With HSE06, we obtain for O on N's site next to interstitial H in h-BN (space group P63/mmc) (at the measured lattice, charge 0, Cs symmetry) a bond length H-B (at the defect) of 1.190 Å and a mean distance from O to 2 B neighbours (for the defect's O) of 1.436 Å.